Simulation summary

ZnInGaO₄ (zinc indium gallium oxide) (R3m, no. 160), substitutional Na on the Zn site, ordered structure, charge state -1, phonon-carrier scattering neglected, defect concentration 1×10²⁰ cm⁻³, directionally averaged
functional: HSE06 (partly with r²SCAN force constants) + T-matrix and Boltzmann transport
remark: the same calculation in r2SCAN missed its lab check on dopants that give free carriers; the defect's scattering is probably a little low; the change in the bonds probably reaches beyond the atoms calculated; the real, disordered material conducts heat much less well
lattice thermal conductivity at 300 K with a boundary scattering length of 20 nm: 5.51 W/m-K
lattice thermal conductivity at 300 K with a boundary scattering length of 100 nm: 9.79 W/m-K
lattice thermal conductivity at 300 K with a boundary scattering length of 1000 nm: 16.6 W/m-K

zinc-blende AlP (F4̄3m, no. 216), substitutional Be on the Al site, -1 charge state, 1 × 10²⁰ defects per cm³, excluding phonon scattering by free carriers
functional: HSE06 (partly with r²SCAN force constants) + T-matrix and Boltzmann transport
remark: the same calculation in r2SCAN missed its lab check on dopants that give free carriers; the defect's scattering is probably a little low
lattice thermal conductivity at 300 K with a boundary scattering length of 20 nm: 12.5 W/m-K
lattice thermal conductivity at 300 K with a boundary scattering length of 100 nm: 28.7 W/m-K
lattice thermal conductivity at 300 K with a boundary scattering length of 1000 nm: 56.1 W/m-K

AlN (aluminum nitride), substitutional As on the Al site, uncharged defects, concentration 1×10^20 cm^-3
functional: PBEsol (partly with r²SCAN force constants) + T-matrix and Boltzmann transport
remark: the same calculation in r2SCAN missed its lab check
κ_lat perpendicular to c at 300 K: 107 W/m-K
lattice thermal conductivity along the c axis at 300 K: 103 W/m-K

Si, Ge substitutional, uncharged defects, concentration 1×10^20 cm^-3
functional: r²SCAN + T-matrix and Boltzmann transport
remark: this method missed its lab check
lattice thermal conductivity at 300 K with a boundary scattering length of 20 nm: 14.6 W/m-K
lattice thermal conductivity at 300 K with a boundary scattering length of 100 nm: 30.5 W/m-K
lattice thermal conductivity at 300 K with a boundary scattering length of 1000 nm: 52.4 W/m-K

diamond (C), As interstitial, net charge: +1, unpaired electrons: 2, free-carrier scattering omitted
functional: r²SCAN + T-matrix and Boltzmann transport
remark: this method missed its lab check on dopants that give free carriers; leaves out scattering by the defect's spin or reorientation
300 K lattice thermal conductivity at a defect density of 1E17 cm-3: 2300 W/m-K
lattice component of the thermal conductivity at 300 K with 1 × 10¹⁸ defects per cm³: 2050 W/m-K
lattice thermal conductivity κ_l (300 K, 1e19 defects/cm³): 1220 W/m-K
phonon thermal conductivity at 300 K and a defect density of 1 × 10²⁰ cm⁻³: 378 W/m-K

zinc-blende BP (F-43m), H on P's site, neutral, H relaxed off the site, 1e20 defects/cm³
functional: r²SCAN + T-matrix and Boltzmann transport
remark: this method missed its lab check
lattice thermal conductivity at 300 K with a boundary scattering length of 20 nm: 24.2 W/m-K
lattice thermal conductivity at 300 K with a boundary scattering length of 100 nm: 49.0 W/m-K
lattice thermal conductivity at 300 K with a boundary scattering length of 1000 nm: 84.7 W/m-K

cubic BAs, substitutional Cr on the B site, defect charge +1, spin moment 2 μ_B, concentration 1·10²⁰ cm⁻³, neglecting scattering by free electrons and holes
functional: r²SCAN + T-matrix and Boltzmann transport
remark: this method missed its lab check on dopants that give free carriers; leaves out scattering by the defect's spin or reorientation
LTC at 300 K with the defect modelled solely by its mass difference ΔM: 359 W/m-K
κ_L (300 K, defect IFC perturbation only): 134 W/m-K

4H-SiC, substitutional Li on the Si site, 4H polytype, quasicubic silicon site, -3 charge state, without phonon-electron scattering, orientational average
functional: r²SCAN + T-matrix and Boltzmann transport
remark: this method missed its lab check on dopants that give free carriers; the defect's scattering is probably a little low
300 K lattice thermal conductivity at a defect density of 1E17 cm-3: 428 W/m-K
lattice component of the thermal conductivity at 300 K with 1 × 10¹⁸ defects per cm³: 425 W/m-K
lattice thermal conductivity κ_l (300 K, 1e19 defects/cm³): 399 W/m-K
phonon thermal conductivity at 300 K and a defect density of 1 × 10²⁰ cm⁻³: 279 W/m-K
κ_ph (T = 300 K, n_def = 1 × 10²¹ cm⁻³): 121 W/m-K

alpha-Ga₂O₃, H interstitial, q = +1, defect density 1×10²⁰ cm⁻³, without phonon-carrier scattering, orientational average
functional: PBEsol (partly with r²SCAN force constants) + T-matrix and Boltzmann transport
remark: the same calculation in r2SCAN missed its lab check on dopants that give free carriers; the defect's scattering is probably a little low
lattice thermal conductivity at 300 K with defect scattering from force-constant changes only (defect mass neglected): 14.4 W/m-K

InP (indium phosphide), substitutional Bi on the In site, uncharged defects, concentration 1×10^20 cm^-3
functional: PBEsol (partly with r²SCAN force constants) + T-matrix and Boltzmann transport
remark: the same calculation in r2SCAN missed its lab check; from a small supercell, whose images affect the defect strongly
lattice thermal conductivity at 300 K with a boundary scattering length of 20 nm: 3.33 W/m-K
lattice thermal conductivity at 300 K with a boundary scattering length of 100 nm: 6.43 W/m-K
lattice thermal conductivity at 300 K with a boundary scattering length of 1000 nm: 10.6 W/m-K

monoclinic HfO₂, substitutional P on the Hf site, orientationally averaged, 1×10²⁰ cm⁻³ defects in the +1 charge state, P displaced from the lattice site on relaxation, without phonon–carrier scattering
functional: PBEsol (partly with r²SCAN force constants) + T-matrix and Boltzmann transport
remark: the same calculation in r2SCAN missed its lab check on dopants that give free carriers; the defect's scattering is probably a little low; the host's anharmonic force constants fit less well than usual
κ_L (300 K, defect IFC perturbation only): 8.65 W/m-K

beta-Si₃N₄ (P6₃/m, no. 176), substitutional C on the N site, N position 2c on the triad axis, defect charge -1, n_defect = 1 × 10²⁰ cm⁻³, carrier–phonon scattering omitted
functional: HSE06 (partly with r²SCAN force constants) + T-matrix and Boltzmann transport
remark: the same calculation in r2SCAN missed its lab check on dopants that give free carriers; the defect's scattering is probably a little low; the change in the bonds probably reaches beyond the atoms calculated; this method makes the pure crystal's conductivity far too high
κ_lat perpendicular to c at 300 K: 127 W/m-K
lattice thermal conductivity along the c axis at 300 K: 282 W/m-K

Ge, W substitutional, 1×10^20 uncharged defects per cm³, each with 2 unpaired electrons
functional: PBEsol (partly with r²SCAN force constants) + T-matrix and Boltzmann transport
remark: the same calculation in r2SCAN missed its lab check; leaves out scattering by the defect's spin or reorientation; from a small supercell, whose images affect the defect strongly; the host's gap nearly or wholly closes in this functional
LTC at 300 K with the defect modelled solely by its mass difference ΔM: 35.3 W/m-K
κ_L (300 K, defect IFC perturbation only): 33.1 W/m-K

InAs (indium arsenide), substitutional Si on the As site, -1 charge state, 1 × 10²⁰ defects per cm³, excluding phonon scattering by free carriers
functional: HSE06 (partly with r²SCAN force constants) + T-matrix and Boltzmann transport
remark: the same calculation in r2SCAN missed its lab check on dopants that give free carriers; the defect's scattering is probably a little low
lattice thermal conductivity at 300 K with a boundary scattering length of 20 nm: 3.26 W/m-K
lattice thermal conductivity at 300 K with a boundary scattering length of 100 nm: 7.27 W/m-K
lattice thermal conductivity at 300 K with a boundary scattering length of 1000 nm: 15.4 W/m-K

sapphire (Al₂O₃), substitutional N on the O site, charge state +5, off-site N (interstitial–vacancy-like), free-carrier scattering neglected, defect concentration 1×10²⁰ cm⁻³
functional: PBEsol (partly with r²SCAN force constants) + T-matrix and Boltzmann transport
remark: the same calculation in r2SCAN missed its lab check on dopants that give free carriers; the defect's scattering is probably a little low
κ_lat perpendicular to c at 300 K: 23.5 W/m-K
lattice thermal conductivity along the c axis at 300 K: 23.4 W/m-K

zinc-blende Ge₀.₅Si₀.₅, Zn interstitial, ordered host, 1×10²⁰ defects per cm³ in charge state 0
functional: PBEsol (partly with r²SCAN force constants) + T-matrix and Boltzmann transport
remark: the same calculation in r2SCAN missed its lab check; from a small supercell, whose images affect the defect strongly; the real, disordered material conducts heat much less well
lattice thermal conductivity at 300 K with a boundary scattering length of 20 nm: 7.37 W/m-K
lattice thermal conductivity at 300 K with a boundary scattering length of 100 nm: 14.6 W/m-K
lattice thermal conductivity at 300 K with a boundary scattering length of 1000 nm: 25.5 W/m-K

MgO (Fm-3m), Er on Mg's site, charge +1, no free-carrier scattering
functional: PBEsol (partly with r²SCAN force constants) + T-matrix and Boltzmann transport
remark: the same calculation in r2SCAN missed its lab check on dopants that give free carriers; the defect's scattering is probably a little low
300 K lattice thermal conductivity at a defect density of 1E17 cm-3: 54.2 W/m-K
lattice component of the thermal conductivity at 300 K with 1 × 10¹⁸ defects per cm³: 53.8 W/m-K
lattice thermal conductivity κ_l (300 K, 1e19 defects/cm³): 50.7 W/m-K
phonon thermal conductivity at 300 K and a defect density of 1 × 10²⁰ cm⁻³: 36.6 W/m-K
κ_ph (T = 300 K, n_def = 1 × 10²¹ cm⁻³): 14.0 W/m-K

AlSb (aluminum antimonide), substitutional N on the Sb site, zero net charge
functional: PBEsol (partly with r²SCAN force constants) + T-matrix and Boltzmann transport
remark: the same calculation in r2SCAN missed its lab check
300 K lattice thermal conductivity at a defect density of 1E17 cm-3: 40.7 W/m-K
lattice component of the thermal conductivity at 300 K with 1 × 10¹⁸ defects per cm³: 40.0 W/m-K
lattice thermal conductivity κ_l (300 K, 1e19 defects/cm³): 35.5 W/m-K
phonon thermal conductivity at 300 K and a defect density of 1 × 10²⁰ cm⁻³: 21.5 W/m-K
κ_ph (T = 300 K, n_def = 1 × 10²¹ cm⁻³): 8.62 W/m-K

wurtzite InN (P63mc), vacancy on N's site, charge +3, no free-carrier scattering, 1e20 defects/cm³, averaged over directions
functional: HSE06 (partly with r²SCAN force constants) + T-matrix and Boltzmann transport
remark: the same calculation in r2SCAN missed its lab check on dopants that give free carriers; the defect's scattering is probably a little low; a lower structure may have been missed; this charge state may not be the stable one
lattice thermal conductivity at 300 K with a boundary scattering length of 20 nm: 8.60 W/m-K
lattice thermal conductivity at 300 K with a boundary scattering length of 100 nm: 16.5 W/m-K
lattice thermal conductivity at 300 K with a boundary scattering length of 1000 nm: 27.2 W/m-K

AlAs (aluminum arsenide), substitutional Sb on the As site, uncharged defects, concentration 1×10^20 cm^-3
functional: r²SCAN + T-matrix and Boltzmann transport
remark: this method missed its lab check
lattice thermal conductivity at 300 K with a boundary scattering length of 20 nm: 7.90 W/m-K
lattice thermal conductivity at 300 K with a boundary scattering length of 100 nm: 18.0 W/m-K
lattice thermal conductivity at 300 K with a boundary scattering length of 1000 nm: 34.6 W/m-K

GaN (gallium nitride), substitutional Hf on the Ga site, q = +1, defect density 1×10²⁰ cm⁻³, without phonon-carrier scattering, orientational average
functional: HSE06 (partly with r²SCAN force constants) + T-matrix and Boltzmann transport
remark: the same calculation in r2SCAN missed its lab check on dopants that give free carriers; from a small supercell, whose images affect the defect strongly
LTC at 300 K with the defect modelled solely by its mass difference ΔM: 119 W/m-K

BN (F-43m), interstitial Cu, charge -1, no free-carrier scattering, 1e20 defects/cm³
functional: PBEsol (partly with r²SCAN force constants) + T-matrix and Boltzmann transport
remark: the same calculation in r2SCAN missed its lab check on dopants that give free carriers; the defect's scattering is probably a little low; from a small supercell, whose images affect the defect strongly
lattice thermal conductivity at 300 K with a boundary scattering length of 20 nm: 50.4 W/m-K
lattice thermal conductivity at 300 K with a boundary scattering length of 100 nm: 104 W/m-K
lattice thermal conductivity at 300 K with a boundary scattering length of 1000 nm: 156 W/m-K

GaP (gallium phosphide), substitutional Sn on the P site, charge state -1, free-carrier scattering neglected
functional: r²SCAN + T-matrix and Boltzmann transport
remark: this method missed its lab check on dopants that give free carriers; the defect's scattering is probably a little low
300 K lattice thermal conductivity at a defect density of 1E17 cm-3: 103 W/m-K
lattice component of the thermal conductivity at 300 K with 1 × 10¹⁸ defects per cm³: 96.6 W/m-K
lattice thermal conductivity κ_l (300 K, 1e19 defects/cm³): 71.3 W/m-K
phonon thermal conductivity at 300 K and a defect density of 1 × 10²⁰ cm⁻³: 39.0 W/m-K
κ_ph (T = 300 K, n_def = 1 × 10²¹ cm⁻³): 17.5 W/m-K

wurtzite BeO (P6₃mc, no. 186), substitutional Cl on the O site, +1 charge state, excluding phonon scattering by free carriers, isotropic average
functional: HSE06 (partly with r²SCAN force constants) + T-matrix and Boltzmann transport
remark: the same calculation in r2SCAN missed its lab check on dopants that give free carriers; the defect's scattering is probably a little low
300 K lattice thermal conductivity at a defect density of 1E17 cm-3: 382 W/m-K
lattice component of the thermal conductivity at 300 K with 1 × 10¹⁸ defects per cm³: 378 W/m-K
lattice thermal conductivity κ_l (300 K, 1e19 defects/cm³): 343 W/m-K
phonon thermal conductivity at 300 K and a defect density of 1 × 10²⁰ cm⁻³: 206 W/m-K
κ_ph (T = 300 K, n_def = 1 × 10²¹ cm⁻³): 80.5 W/m-K